r2SCAN meta-GGA gives Mg₃MoN₄ (magnesium molybdenum nitride) in Pmn2₁ an average volume per atom of 12.8 A^3/atom.
r²SCAN+rVV10 predicts that a (110) slab of K₂BeSnTe₄ (potassium beryllium tin telluride) in I4̄2m has a surface energy per unit area of 0.30 J m⁻².
r²SCAN+rVV10 predicts that Zr₂Sb₂H in P4̄m2 has a B_0 of 85 GPa.
r2SCAN meta-GGA gives ordered Ta₀.₂₅Nb₀.₇₅ in Fm3̄m an elongation ratio of the Wulff shape of 1, a Wulff shape flatness of 1, a Wulff-averaged surface energy of 2.382 J m⁻², a formation energy of a 5-nanometer particle of 0.337 eV atom⁻¹ and an equilibrium morphology sphericity of 0.96.
GW (G0W0 from r²SCAN) gives Bi₂GeTe₄ in R3̄m (start: r²SCAN) a theoretical band gap of 0.74 eV. In experiments on it, the band gap is 0.18 eV.
r2SCAN meta-GGA predicts that the neutral lanthanum vacancy (VLa) in LaRh₃B₂ (lanthanum rhodium boride) in P6/mmm (La-rich limit) has a formation energy of 2.86 eV.
r2SCAN meta-GGA gives a neutral Co vacancy in Fe3Co4Ga in P4/mmm a net moment change per monovacancy (ΔM_vac) of -2.83 μ_B.
BEEF-vdW, on RPBE's structures gives a (001) slab of TiTaN (titanium tantalum nitride) in P4/nmm an O adsorption energy (BEEF-vdW) of -0.37 eV, an OH adsorption energy (BEEF-vdW) of -0.82 eV and a ΔΔE_ads(O − OH) from DFT with BEEF-vdW of 0.45 eV.
RPBE predicts that the (001) surface of ThCr2Si2-type LaCo2Si2 in I4/mmm has a H adsorption energy (RPBE) of -0.31 eV, a S adsorption energy (RPBE) of -2.68 eV and a ΔE_H* − ΔE_S* (RPBE) of 2.37 eV.
r2SCAN meta-GGA gives GeSeS in P2₁/c a B_0 of 12 GPa.
r²SCAN+rVV10 predicts that BaCaSb₃ (barium calcium antimonide) in Pnna has a net magnetization of 0.00 μ_B/atom.
r2SCAN meta-GGA gives Ag₁₆Cd₇TcSi₈O₃₂ in P1 a formation enthalpy of -1.46 eV atom⁻¹.